{"compound": "near-interfacial H_i defect in the a-Al₂O₃/single-layer MoS₂ heterostructure", "system": "6.5 Å into the amorphous Al2O3 from interface 1, bonded to 1 O at charge +1, bonded to 2 Al at charge -1, Fermi level at the VBM of monolayer MoS2, against H2 molecules", "method": "HISS", "remark": "one site in one model; not checked against measurements", "E_form(q = +1) [eV]": -2.08}
{"compound": "gaseous PO2F", "system": "name: fluorodioxophosphorus", "method": "binary-encounter-Bethe (BEB) theory on Hartree-Fock orbitals with an ωB97M-V threshold", "remark": "not checked against measurements", "total ionisation cross section σ_ion for 15 eV electrons [Å²]": 0.0969, "total ionisation cross section σ_ion for 20 eV electrons [Å²]": 0.795}
{"compound": "fluorinated (110) face of rutile-phase SnO₂ carrying 9.3 fluorine atoms per square nanometer", "system": "reaction Sn(HCOO)3* + F* + HCOOH(g) → Sn(HCOO)4* + HF(g) at a top Sn atom (originally bonded to 5 O and 1 F), 1.29 nm^2 surface supercell", "method": "HSE06-D3(BJ)//r²SCAN+rVV10", "remark": "not checked against measurements; a state may be metastable; sensitive to the slab's thickness", "energy change on ligand uptake [eV]": 1.36}
{"compound": "AlH(CH₃)₂* dissociation into Al(CH₃)₂* and H* on Al-terminated Al₃Ti(110) with 10.0 preadsorbed Cl atoms per nm²", "system": "cell cross-section 1.4 nm^2", "method": "harmonic transition-state theory on optB88-vdW//rev-vdW-DF2", "remark": "the same calculation in rev-vdW-DF2 missed its lab check on clean surfaces' barriers; the surface itself rearranges; an adsorbed state may be short-lived; the layer has a lower arrangement that the search missed; the barrier may be far too high, as the path may not begin at the reactant's lowest pose; the saddle has no imaginary mode on a rigid slab; may include a further rebuilding of the surface", "decadic logarithm of the forward rate coefficient in s⁻¹ at 200 °C": 7.9, "decadic logarithm of the forward rate coefficient in s⁻¹ at 300 °C": 8.6, "decadic logarithm of the forward rate coefficient in s⁻¹ at 400 °C": 9.1}
{"compound": "TaF₅* dissociation into TaF₄* and F* on Al-terminated Al₃Ta(110) with 2.9 preadsorbed I atoms per nm²", "system": "cell cross-section 1.4 nm^2", "method": "r²SCAN+rVV10//rev-vdW-DF2", "remark": "the same calculation in rev-vdW-DF2 missed its lab check on clean surfaces' barriers; an adsorbed state may be short-lived", "forward barrier E_a,fwd, referenced to the adsorbed reactant [eV]": 0.09}
{"compound": "SnF₄ bulk", "space_group": "I4/mmm", "system": "etch reaction SnF4(s) + 2 H(Me2amd)(g) → SnF2(Me2amd)2(g) + 2 HF(g) (Me2amd = N,N'-dimethylacetamidinate)", "method": "RPBE//r²SCAN+rVV10", "remark": "only r2SCAN+rVV10 has a lab check's verdict", "energy of the overall reaction per atom removed [eV]": 0.11}
{"compound": "amorphous SiO2 with 4.1 F per nm²", "system": "C atom (bonded to 3 H and O) of intact adsorbed Hf(MeCp)2Me(OMe), coverage 0.69 per nm²", "method": "r²SCAN ΔSCF on r²SCAN+rVV10 geometries", "remark": "its lab check passed, but had no case like this; one small patch, and a learned potential made the glass; the surface is metastable, as it has a lower form; partly dissociated, with a bond stretched by over 18%", "binding energy E_b of the carbon 1s level with respect to the vacuum level of the surface without adsorbates (calibrated to one measured line) [eV]": 292.22}
{"compound": "a Ga vacancy near the interface of SiO2 on the polar faces of Al0.25Ga0.75N", "system": "3.9 Å into the Al0.25Ga0.75N from interface 2, the N face, (000-1), of Al0.25Ga0.75N against SiO2, at a site bonded to 4 N", "method": "TASK", "remark": "one site in one model; the defect moves or rebonds away from this site; a broken-symmetry spin state; the same calculation in HSE06 missed its lab check", "effective correlation energy U_eff at charge state +1 [eV]": -0.66}
{"compound": "cobalt disilicide (CoSi₂)", "space_group": "Fm3̄m", "system": "Fᵢ, most stable site, F next to 2 Si, host Co displaced off the lattice sites", "method": "r2SCAN", "net Bader charge of fluorine [e]": -0.98, "Bader atomic volume of fluorine [Å3]": 10.7}
{"compound": "a-InGaO (In:Ga = 3:1)", "system": "In atom (bonded to 6 O; to 5 O without the defect; 3.88 Å from the defect) at interstitial H (charge -1; as H on metal; nearest metals In at 1.8 Å, In at 2.3 Å, Ga at 2.4 Å, Ga at 2.6 Å and Ga at 2.9 Å)", "method": "LAK on r²SCAN geometries", "remark": "such values missed their lab check, which had only other elements; a learned potential made the glass; it may ionize in a larger cell; usually not the lowest form at this charge; the sign means little, as η is near 1", "¹¹⁵In quadrupolar coupling constant C_Q [MHz]": 189}
{"compound": "ruthenium monosilicide (RuSi)", "space_group": "Pm3̄m", "system": "Ca diffusion by exchange with a vacancy, substitutional on the Ru site, paired with a Ru vacancy, chemical potentials limited by the elemental phases or spontaneous vacancy formation, competing compounds neglected", "method": "r2SCAN", "remark": "this method missed its lab check; may not be converged with the cell's size; an upper bound; diffusion in real samples may be far faster", "activation energy of diffusion with equilibrium vacancies, Ru-rich [eV]": 3.87, "activation energy of diffusion with equilibrium vacancies, Si-rich [eV]": 3.60}
{"compound": "zinc-blende SiGe", "system": "(Hᵢ + C_Si) complex, an ordered alloy, charge 0, C3v symmetry, atom: the defect's C, with 1 H and 3 Ge as neighbours", "method": "r2SCAN", "largest eigenvalue of the on-site force-constant matrix (all other atoms held fixed) [eV/Å²]": 33.3, "on-site force constant along the intermediate principal axis (all other atoms fixed) [eV/Å²]": 14.3, "smallest eigenvalue of the on-site force-constant matrix with all other atoms held fixed [eV/Å²]": 14.3}